Rb6AsP in P-6m2 was studied in r2SCAN+rVV10, where its mh (∥ ab) equals 2.2 m0 and its mh* (∥ c) equals 3.6 m0.

Within r2SCAN+rVV10, NaOsH₂Cl₈ in C2/m is found to have an a-axis hole mass mh,a of 1.2 m0 and a hole effective mass along [010] of 1.3 m0.